First-principles data

At the DFT-HSE06 level, CoTeO4 (I4_1md) shows a cell volume per atom of 11.1 Å³/atom.